Simulation summary

Compound & Symmetry & System & Functional & Median of the energy distribution of optical transitions [eV] \\
\hline
O8 Pd2 Pt1 Zn2 & C2/m, monoclinic & - & TASK & 4.374 \\
ordered AlP₀.₄As₀.₆ & I4̄m2, tetragonal & at a pressure of 4 GPa & DFT-r2SCAN & 5.211 \\